Q: What does transition-state theory on HSE06-D3(BJ)//r2SCAN+rVV10 give for the reaction O-H* + HfCp(NMe2)3 → O-Hf(C5H5)(NMe2)2* + HNMe2 (HfCp(NMe2)3 = (cyclopentadienyl)tris(dimethylamido)hafnium) at a full inhibitor layer of 2,2,6,6-tetramethyl-3,5-heptanedione (enol) (bound by Hthd + OH* → C11H19O2* + H2O; 1.4 per nm²), less one molecule per cell, on amorphous SiO2 with 4.1×10¹⁴ OH/cm² (1.45 nm² slab cell, gas phase at 10 Pa) (remark: not checked against measurements; from a constrained structure, not a true saddle; one patch of a glass that a learned potential made; the slab has a lower form; with estimated vibrations)?
A: The lg(r_net / s⁻¹) per site, competing pathways excluded, T = 150 °C is 4.1, the lg(r_net / s⁻¹) per site, competing pathways excluded, T = 250 °C is 3.2 and the lg(r_net / s⁻¹) per site, competing pathways excluded, T = 350 °C is 1.9.